rhombohedral NaClO3 [R3, rhombohedral] | DFT-r2SCAN | energy of formation: -0.70 eV per atom [experiment: NaClO3 (P213): formation enthalpy -358 kJ/mol, or -0.742 eV/atom]
rhombohedral Si2O(PO4)2 [R-3, rhombohedral] | DFT-r2SCAN | energy of formation: -2.52 eV per atom